DFT results

Task: estimate the r2SCAN+D3(BJ) result for orthorhombic Al1 B1 In1 Sb3 (Imm2, #44).
Answer: density of states within about 0.2 eV of the Fermi energy 0.029 states/eV per atom

Q: What does r2SCAN+SOC give for tetragonal Cu1 In3 Sr1 (I4mm, #107)?
A: The density of states within about 0.2 eV of the Fermi energy is 0.363 states/eV per atom.

Task: estimate the PBEsol result for rhombohedral Au1 Mn2 N1(112̄0) surface (R3̄m, #166) (5.7 Å thick film).
Answer: density of states within about 0.2 eV of the Fermi energy 0.643 states/eV per atom, spin polarization near EF -7.76 % and maximum site-projected spin moment 2.633 Bohr magnetons

Task: estimate the SG4 result for hexagonal As1 Co1 Ni1(101̄0) surface (P6̄2m, #189) (20.8 Å thick film).
Answer: density of states within about 0.2 eV of the Fermi energy 0.841 states/eV per atom

Q: What does PBEsol give for the (10-10) surface of Sc6PdSi2 (P-62m) (18.9 Å film)?
A: The density of states within about 0.2 eV of the Fermi energy is 1.485 states/eV per atom.

Task: estimate the r2SCAN+SOC result for tetragonal Cu3 Pd1 Pt2(110) surface (P4/mmm, #123) (7.7 Å thick film) (remark: doubtful).
Answer: density of states within about 0.2 eV of the Fermi energy 0.931 states/eV per atom

Q: What does r2SCAN+D3(BJ)-ATM give for triclinic Ag8 Cu1 (P1̄, #2)?
A: The density of states within about 0.2 eV of the Fermi energy is 0.244 states/eV per atom.

Task: estimate the r2SCAN+SOC result for the (11-20) surface of Ru6Pt (R-3m) (6.7 Å film).
Answer: density of states within about 0.2 eV of the Fermi energy 1.213 states/eV per atom

Task: estimate the HSE06 result for hexagonal Pd1 Sn1(112̄0) surface (P6₃/mmc, #194) (8.1 Å thick film) (remark: doubtful).
Answer: density of states within about 0.2 eV of the Fermi energy 0.436 states/eV per atom

Task: estimate the r2SCAN result for tetragonal Rh2 Sr1 Zn2 (I4/mmm, #139).
Answer: density of states within about 0.2 eV of the Fermi energy 0.397 states/eV per atom

Task: estimate the r2SCAN+SOC result for beta-niobium hemicarbide(101̄0) surface (P3̄1m, #162) (10.9 Å thick film).
Answer: density of states within about 0.2 eV of the Fermi energy 0.531 states/eV per atom

Q: What does LDA give for tetragonal Ag2 Cu1 Sn1 Te4(100) surface (I4̄2m, #121) (6.1 Å thick film)?
A: The density of states within about 0.2 eV of the Fermi energy is 0.564 states/eV per atom.

Q: What does r2SCAN give for the (110) surface of Pt2Ni3Al5 (P2/m) (8.2 Å film)?
A: The density of states within about 0.2 eV of the Fermi energy is 0.508 states/eV per atom.

Q: What does PBEsol give for the (11-20) surface of Mg3Y4Bi (R-3m) (10.6 Å film)?
A: The density of states within about 0.2 eV of the Fermi energy is 1.063 states/eV per atom.

Q: What does HSE06 give for Sr2PdAl (R3m)?
A: The density of states within about 0.2 eV of the Fermi energy is 0.686 states/eV per atom and the Fermi-surface average of vF is 4.924 10⁵ m/s.

Q: What does HSE06 give for the (100) surface of Ba2Sr2Ca3 (P-1) (7.7 Å film)?
A: The density of states within about 0.2 eV of the Fermi energy is 1.201 states/eV per atom.

Q: What does PBEsol give for the (010) surface of AuAgBiSe3 (P21/m) (6.1 Å film)?
A: The density of states within about 0.2 eV of the Fermi energy is 0.196 states/eV per atom.

Q: What does r2SCAN give for the (010) surface of Sr3Al2Ge2 (Immm) (9.6 Å film)?
A: The density of states within about 0.2 eV of the Fermi energy is 0.474 states/eV per atom.

Task: estimate the HISS result for the (110) surface of Sc3NiZn2 (P4/mmm) (4.6 Å film).
Answer: density of states within about 0.2 eV of the Fermi energy 0.801 states/eV per atom

Task: estimate the r2SCAN result for cubic samarium dihydride(111) surface (9.4 Å thick film).
Answer: density of states within about 0.2 eV of the Fermi energy 1.641 states/eV per atom, spin polarization near EF 95.76 % and maximum site-projected spin moment 5.476 Bohr magnetons

Q: What does r2SCAN give for orthorhombic Nb5 Pt1 Ru6(001) surface (Immm, #71) (19.0 Å thick film)?
A: The density of states within about 0.2 eV of the Fermi energy is 0.626 states/eV per atom.

Q: What does r2SCAN+rVV10 give for the (110) surface of TiNi2Cu (P4/mmm) (10.7 Å film)?
A: The density of states within about 0.2 eV of the Fermi energy is 0.419 states/eV per atom.

Task: estimate the PBEsol result for the (010) surface of FeCo5Al6 (Cmmm) (6.0 Å film).
Answer: density of states within about 0.2 eV of the Fermi energy 1.035 states/eV per atom, spin polarization near EF -47.03 % and maximum site-projected spin moment 1.569 Bohr magnetons

Q: What does AM05 give for Ge2Si2C (Imm2)?
A: The density of states within about 0.2 eV of the Fermi energy is 0.091 states/eV per atom.

Q: What does N12 give for hexagonal Mo1 Pd5(101̄0) surface (P6̄2m, #189) (8.3 Å thick film)?
A: The density of states within about 0.2 eV of the Fermi energy is 1.050 states/eV per atom.

Task: estimate the PBEsol+SOC result for Zr2Co2Au (P4/mbm).
Answer: density of states within about 0.2 eV of the Fermi energy 0.950 states/eV per atom

Task: estimate the PBEsol result for rhombohedral Ga1 Ge1 Sb1 (R3̄m, #166).
Answer: density of states within about 0.2 eV of the Fermi energy 0.116 states/eV per atom, Hill-averaged shear modulus GH 30.08 GPa, Hill-averaged Young's modulus 76.24 GPa, elastic modulus C11 94.02 GPa, elastic modulus C12 34.78 GPa and elastic modulus C13 29.72 GPa

Task: estimate the HSE06+D3(BJ) result for an ultrathin sheet of monoclinic Nb2 S6 W1 (C2/m, #12) (2L) (remark: doubtful).
Answer: density of states within about 0.2 eV of the Fermi energy 0.221 states/eV per atom

Task: estimate the HSE06 result for tetragonal Co2 Pt3(110) surface (I4/mmm, #139) (3.8 Å thick film).
Answer: density of states within about 0.2 eV of the Fermi energy 0.358 states/eV per atom, spin polarization near EF -23.83 % and maximum site-projected spin moment 2.550 Bohr magnetons

Q: What does HSE06 give for the (010) surface plane of orthorhombic HfSb₂ (hafnium diantimonide) (Pnnm, #58) (3.7 Å thick film)?
A: The density of states within about 0.2 eV of the Fermi energy is 0.520 states/eV per atom.

Q: What does WC give for tetragonal La2 N1 Te1(001) surface (P4/nmm, #129) (9.3 Å thick film)?
A: The density of states within about 0.2 eV of the Fermi energy is 0.464 states/eV per atom.

Task: estimate the PBEsol result for tetragonal As2 Hf1 Ni1(100) surface (P4/nmm, #129) (7.6 Å thick film).
Answer: density of states within about 0.2 eV of the Fermi energy 0.746 states/eV per atom